First-principles data

When the reaction H2O* + O* → 2 OH* on Ru(0001) precovered with 9.8 CO per nm² (lateral cell area: 1.02 nm²) is calculated with r2SCAN+rVV10//rev-vdW-DF2 (remark: the same calculation in rev-vdW-DF2 missed its lab check on clean surfaces' barriers), the activation barrier from the separately adsorbed reactants is 0.68 eV, the reverse activation barrier from the separately adsorbed products is 0.70 eV and the energy of the transition state less that on the clean surface, both relative to the gas is 0.14 eV. When the conversion of adsorbed CH3C(O)CHCHCHC and adsorbed oxygen into adsorbed CH2C(O)CHCHCHC and adsorbed OH on Rh(211) is calculated with RPBE//rev-vdW-DF2 (remark: the barrier may be too low, as DFT didn't follow the whole path), the activation barrier from the separately adsorbed reactants is 1.60 eV.